DFT results

1. CuPt-ordered InGaSb2 (R3m), (11-20) surface, 4.4 Å film: DFT (LDA) γ_surf 0.48 J m-2
2. Ga3Al3PSb5 (P3m1, no. 156), V_Al× center (site 1 of 3), simulation box of 36 atoms: DFT (LDA) (remark: doubtful: the moment doesn't fit the electron count, so bands are partly filled on this k-mesh) net spin magnetization integrated over the cell 0.636 μB, largest on-site spin moment 0.056 μB
3. AlB2P2As (P3m1, no. 156): DFT-PBEsol heat of formation -0.10 eV atom⁻¹
4. Ru3Sb (Pm-3m): DFT-PBEsol density of states within about 0.2 eV of the Fermi energy 1.682 states/eV per atom
5. ScGa4Al3N8 (Pm), neutral Ga vacancy (site 1 of 4), 32-atom cell, from the pure elements: DFT (LDA) (remark: doubtful: it includes the strain energy of another functional's geometry) formation energy 7.22 eV
6. WMoSi4, (010) film, about 8 Å thick ({001} on the underlying tetragonal axes), with Ge for the outermost Si: LDA (VWN) calculated VBM–CBM gap 0.00 eV
7. CaB6 (Pm-3m), (110) surface, 5.9 Å film: DFT (LDA) (remark: doubtful: it includes the strain energy of another functional's geometry) γ_surf 3.16 J m-2
8. AuSn2In2 (C222, no. 21), As_In center (site 2 of 2), 25% As substitution: DFT (r2SCAN) density of states within about 0.4 eV of the Fermi energy 0.388 states/eV per atom
9. InGaPSb (R3m), (11-20) surface, 4.3 Å film: DFT-PBE valence band maximum below the vacuum level 5.21 eV
10. C11b MoSi2, C_i× center, simulation box of 27 atoms: DFT-PBEsol maximum displacement of a host atom from its unrelaxed position 0.257 Å
11. CuPt-ordered GaP0.5As0.5(11-20), film 3.9 angstroms in thickness: SCAN CBM depth below vacuum 3.69 eV
12. LiMnF3 (P6_322, no. 182), Cu_i× center, simulation box of 30 atoms: DFT (LDA) (remark: not the ground state) net spin magnetization integrated over the cell 29.07 μB, largest on-site spin moment 4.454 μB